PBE0 run on K2Al2SeS3 (P1) (remark: doubtful: it includes the strain energy of another functional's geometry) finished: energy of mixing from KAlS2 and KAlSe2 in the C2 structure = -1.960 meV/atom